DFT results

Y2TiNbGe2 [P-4m2] | PET-OMat-S (machine-learned potential) | heat of formation -0.70 eV per atom